DFT results

We ran DFT (r2SCAN) on an In atom (with a share of the trapped electrons; neighbours O at 2.11, 2.19 and 2.19 Å; nearest metal Zn at 2.60 Å; 2.87 Å from the defect) at interstitial H (charge -1; as a hydroxyl; nearest metals Ga at 2.5 Å, Zn at 2.7 Å, Ga at 2.8 Å, Zn at 2.9 Å and In at 2.9 Å) in non-crystalline In–Ga–Zn oxide with [In]:[Ga]:[Zn] = 1:3:6 (remark: a learned potential made the glass; metals trap two of the electrons, and in HSE06 such forms are almost never as stable as charge +1; includes a lasting rearrangement of the glass) and found that its gain of s electrons in the atom's sphere (relative to the same atom without the defect) is 0.18.